When a surface Mo atom (bonded to 10 Mo, and to Hf of the adsorbate; level with the adsorbate-free surface's top heavy atom) beside the adsorbed product of the step HfCl4 → HfCl3* + Cl* on pristine molybdenum (110) substrate (at a coverage of 0.89/nm²) is calculated with PBEsol ΔSCF on r²SCAN+rVV10 geometries (remark: its lab check passed, but had no case like this; the product may have lower forms), the BE(Mo 3d5/2) relative to the Fermi edge with single-line experimental calibration is 227.50 eV and the Mo 3d5/2 core-level shift with respect to the substrate line is -0.39 eV.